Task: estimate the HSE06 result for NiRh7Pd2 [C2] (+0.8% biaxial strain in the (001) plane).
Answer: calculated band-gap energy 0.00 eV

Q: What does MS0 give for AsCl<sub>5</sub> [P6<sub>3</sub>/mmc, hexagonal] (remark: doubtful)?
A: The harmonic average of the effective mass of holes over crystal directions is 4.583 m₀.

Q: What does LDA give for Hf3Ti2Se7Te3 [P3m1]?
A: The electronic density of states near the Fermi level (within about 0.4 eV) is 0.358 states/eV per atom.

Q: What does r2SCAN give for Pd<sub>12</sub>AuGe<sub>3</sub> [P4/mmm, tetragonal] (on the lattice of Pd12AuSn3)?
A: The average distance from each atom to its closest neighbor is 2.740 Å and the mean bond length between the Ge site and its 12 nearest neighbours is 2.812 Å.

Task: estimate the GAM result for Cu<sub>2</sub>HgGeSe<sub>2</sub>Te<sub>2</sub> [Amm2, orthorhombic] (+3.6% uniaxial strain along [100]).
Answer: volume per atom 29.2 Å³ per atom

Q: What does r2SCAN give for GeC [P3m1, trigonal] (remark: without LO-TO splitting)?
A: The maximum zone-center phonon frequency (no LO-TO splitting) is 784 cm^-1.

Q: What does r2SCAN give for C<sub>8</sub>H<sub>8</sub>O<sub>2</sub>S<sub>2</sub> [P-1, triclinic] (remark: doubtful: it includes the strain energy of another functional's geometry)?
A: The enthalpy of formation is -0.21 eV atom⁻¹.

Task: estimate the r2SCAN+D4 result for C<sub>2</sub>H<sub>6</sub>Hg<sub>2</sub>O<sub>6</sub>S<sub>2</sub> [C2/c, monoclinic] (at 1.5 GPa) (remark: doubtful).
Answer: harmonic average of the effective mass of holes over crystal directions 1.198 m₀

Task: estimate the HSE06 result for Ga<sub>4</sub>BPAs<sub>4</sub> [Imm2, orthorhombic] (-1% biaxial strain in the (100) plane).
Answer: volume per atom 20.0 Å³ per atom

Task: estimate the r2SCAN result for ZrPt<sub>2</sub>Mg [P4<sub>2</sub>/mmc, tetragonal].
Answer: volumetric mass density 12.04 g/cm^3, average distance from each atom to its closest neighbor 2.828 Å and d<sub>avg</sub> (Mg site to first-shell neighbours) 2.951 Å

Task: estimate the HSE06 result for Tl<sub>2</sub>HgSnS<sub>4</sub> [C2, monoclinic] (on the lattice of Cs2HgSnS4).
Answer: calculated band-gap energy 2.58 eV

Task: estimate the HSE06 result for Mn<sub>2</sub>HfTeO<sub>8</sub> [Cmmm, orthorhombic].
Answer: maximum spin magnetic moment on a single atom 3.242 Bohr magnetons

Q: What does SevenNet-l3i5+D3(BJ) (machine-learned potential) give for LaFCl<sub>2</sub> [P6<sub>3</sub>/mmc, hexagonal]?
A: The enthalpy of formation is -3.12 eV atom⁻¹.

Q: What does r2SCAN give for Na<sub>6</sub>CrS<sub>4</sub> [P6<sub>3</sub>mc, hexagonal] (spins ferromagnetic)?
A: The enthalpy of formation is -1.17 eV atom⁻¹.

Task: estimate the r2SCAN result for ordered Hf<sub>0.5</sub>Ti<sub>0.5</sub>TaSi<sub>4</sub> [P2, monoclinic].
Answer: electronic density of states near the Fermi level (within about 0.4 eV) 0.252 states/eV per atom

Task: estimate the r2SCAN+rVV10 result for NiO<sub>2</sub> [I4<sub>1</sub>/amd, tetragonal].
Answer: volumetric mass density 5.152 g/cm^3, average distance from each atom to its closest neighbor 1.828 Å, unit-cell edge length a 3.647 Å, cell length c 8.792 Å and smallest separation between any nickel atom and another atom 1.828 Å